OH adsorbed on fluorinated rutile GeO2(110), with 5.6 terminal F and 5.6 bridging F per nm², coverage 0.93 per nm², intact by r2SCAN+rVV10 (remark: not checked against measurements; depends on the slab's thickness) -> E_ads (negative for stable adsorption) -0.32 eV
SiH2Cl2 adsorbed on Ru/Si-terminated CsCl-type RuSi(110) precovered with 12.3 O per nm², 0.97 nm² cell by rev-vdW-DF2 (remark: this method missed its lab check on clean surfaces; the surface itself rearranges; it may split as it lands; the layer has a lower arrangement that the search missed; the search may have missed a lower arrangement of the layer; may include a further rebuilding of the surface) -> adsorption energy (negative values indicate binding) -0.41 eV
CH3NCH2 on Si-terminated Mo3Si(110) with 11.8 O atoms per nm² preadsorbed, surface cell area 1.35 nm² by RPBE//rev-vdW-DF2 (remark: the same calculation in rev-vdW-DF2 missed its lab check on clean surfaces; the surface itself rearranges; the layer rearranges into a higher form than its reference, and a lower one may exist; the layer has a lower arrangement that the search missed) -> adsorption energy (negative values indicate binding) -1.24 eV
dicobalt hexacarbonyl tert-butylacetylene adsorbed on bare rutile TiO2(110), molecular adsorption, coverage 0.65 nm⁻² by ωB97M-V//r2SCAN+rVV10 (remark: not checked against measurements; depends on the slab's thickness) -> E_ads (negative for stable adsorption) -1.36 eV
adsorbed NH3 on Mo(321) with preadsorbed F at 10.8 atoms/nm², surface cell area 1.11 nm² by r2SCAN+rVV10//rev-vdW-DF2 (remark: the same calculation in rev-vdW-DF2 missed its lab check on clean surfaces) -> adsorption energy (negative values indicate binding) -0.87 eV, E_ads − E_ads(clean surface), positive if weaker 0.42 eV
OH on β-Si3N4(0001) with 6.0 Si-H and 6.0 NH per nm², molecular adsorption, coverage 0.67 nm⁻² by HSE06-D3//r2SCAN+rVV10 (remark: not checked against measurements; at best metastable, as a reacted form is lower in r2SCAN+rVV10; a bond of the surface opens) -> E_ads (negative for stable adsorption) -1.17 eV
BCl3 adsorbed on bare TiC(100), coverage 0.82 per nm², intact by vdW-DF2 (remark: the same calculation in r2SCAN+rVV10 missed its lab check) -> E_ads (negative for stable adsorption) -1.26 eV
IrF5 on Ir(100) by optB88-vdW//rev-vdW-DF2 (remark: the same calculation in rev-vdW-DF2 missed its lab check) -> adsorption energy (negative values indicate binding) -4.21 eV, formation energy w.r.t. Ir(s) + HF(g) + H2(g) 1.74 eV
Si2H6* on Ni/Si-terminated NiSi(111) bearing 1.3 pre-adsorbed N,N′-diisopropylacetamidinate (iPr-amd) ligands per nm², 1.54 nm² cell, iPr-amd: N,N'-diisopropylacetamidinate by rev-vdW-DF2 (remark: this method missed its lab check on clean surfaces; an adsorbed state may be short-lived) -> adsorption energy (negative values indicate binding) -0.45 eV
Al(N(CH3)2)3 adsorbed on Al/Ni-terminated NiAl(110) precovered with 2.4 acac per nm², 1.64 nm² cell, acac: acetylacetonate by r2SCAN+rVV10//rev-vdW-DF2 (remark: the same calculation in rev-vdW-DF2 missed its lab check on clean surfaces) -> adsorption energy (negative values indicate binding) -0.98 eV, E_ads − E_ads(clean surface), positive if weaker 1.78 eV
CO2 adsorbed on hydroxylated monoclinic HfO2(001), with 7.6 bridging OH per nm², coverage 0.95 per nm², intact by ωB97M-V//r2SCAN+rVV10 (remark: not checked against measurements; a bond of the surface opens) -> E_ads (negative for stable adsorption) -0.75 eV
HCOOH on Ru(0001) with 1.3 chd nm⁻² preadsorbed, 1.59 nm² cell, chd: 1,3-cyclohexadiene by optB88-vdW//rev-vdW-DF2 (remark: the same calculation in rev-vdW-DF2 missed its lab check on clean surfaces; the search may have missed a lower arrangement of the layer) -> adsorption energy (negative values indicate binding) -0.83 eV
Si3H8 adsorbed on Si-terminated tetragonal MoSi2(112) precovered with 4.0 N(CH3)2 per nm², 1.24 nm² cell by optB88-vdW//rev-vdW-DF2 (remark: the same calculation in rev-vdW-DF2 missed its lab check on clean surfaces) -> adsorption energy (negative values indicate binding) -0.61 eV, E_ads − E_ads(clean surface), positive if weaker 0.03 eV
NO adsorbed on Rh(111) precovered with 1.3 hfac per nm², 1.57 nm² cell, hfac: hexafluoroacetylacetonate by optB88-vdW//rev-vdW-DF2 (remark: the same calculation in rev-vdW-DF2 missed its lab check on clean surfaces) -> adsorption energy (negative values indicate binding) -2.59 eV
AlEt3 adsorbed on bare In0.5Ga0.5As(110), molecular adsorption, coverage 0.69 nm⁻² by RPBE-D3//r2SCAN+rVV10 (remark: the same calculation in r2SCAN+rVV10 missed its lab check; the alloy is an ordered stand-in; counts from the monomer, though the vapour can be largely dimers) -> E_ads (negative for stable adsorption) -1.24 eV
AlH3(N(CH3)3) adsorbed on Al/Sc-terminated Al3Sc(111) precovered with 7.7 Br per nm², surface cell area 1.16 nm² by optB88-vdW//rev-vdW-DF2 (remark: the same calculation in rev-vdW-DF2 missed its lab check on clean surfaces; an adsorbed state may be short-lived; only a state on top of the layer, and a chemisorbed one may have been missed; it may split as it lands) -> adsorption energy (negative values indicate binding) -0.53 eV
Ru(EtCp)2 adsorbed on bare θ-TaN(0001), ending in Ta, molecular adsorption, coverage 1.12 nm⁻² by r2SCAN+rVV10 (remark: this method missed its lab check; the program warned about an electronic state; partly dissociated, with a bond stretched by over 18%; the surface is metastable, as it has a lower form) -> E_ads (negative for stable adsorption) -6.07 eV
SiH3Cl on Si-terminated NbSi2(10-12) with 6.5 Br atoms per nm² preadsorbed, surface cell area 1.53 nm² by RPBE//rev-vdW-DF2 (remark: the same calculation in rev-vdW-DF2 missed its lab check on clean surfaces; the surface itself rearranges) -> adsorption energy (negative values indicate binding) 0.22 eV
atomic I adsorbed on Co/Si-terminated CoSi(100) precovered with 3.4 CO per nm², surface cell area 1.17 nm² by RPBE//rev-vdW-DF2 (remark: the same calculation in rev-vdW-DF2 missed its lab check on clean surfaces) -> adsorption energy (negative values indicate binding) -2.18 eV, E_ads − E_ads(clean surface), positive if weaker 0.01 eV
Si2H6 adsorbate on a hydroxylated In2O3(111) surface (bixbyite structure) with a bridging OH coverage of 3.4 per nm², molecular adsorption, coverage 0.56 nm⁻² by ωB97M-V//r2SCAN+rVV10 (remark: not checked against measurements; at best metastable, as a reacted form is lower in r2SCAN+rVV10; a bond of the surface opens) -> E_ads (negative for stable adsorption) -0.68 eV
Ta(NMe2)5 adsorbed on hydroxylated wurtzite ZnO(0001), with 5.6 bridging OH per nm², molecular adsorption, coverage 0.92 nm⁻² by RPBE-D3//r2SCAN+rVV10 (remark: not checked against measurements; the slab has an unscreened polarization field; a bond of the surface opens) -> E_ads (negative for stable adsorption) -2.26 eV
Si(OEt)4 adsorbed on bare hexagonal La2O3(0001), coverage 0.83 per nm², intact by rev-vdW-DF2//r2SCAN+rVV10 (remark: not checked against measurements) -> E_ads (negative for stable adsorption) -2.10 eV
adsorbed AsH3 on an unsupported WSe2 monolayer, molecular adsorption, coverage 0.66 nm⁻² by rev-vdW-DF2//r2SCAN+rVV10 (remark: not checked against measurements) -> E_ads (negative for stable adsorption) -0.18 eV
H2 adsorbed on Si-terminated PtSi(011) (axes b < a < c) precovered with 12.7 Pt per nm², 1.58 nm² cell by RPBE//rev-vdW-DF2 (remark: the same calculation in rev-vdW-DF2 missed its lab check on clean surfaces; the surface itself rearranges; the layer rearranges into a lower form than its reference; it may split as it lands; the layer is metastable) -> adsorption energy (negative values indicate binding) 0.09 eV